Simulation summary

## monoclinic AlVHf₃Si₃ (Pm)
PET-OMAD-S (machine-learned potential) results
average volume per atom: 16 Å³ per atom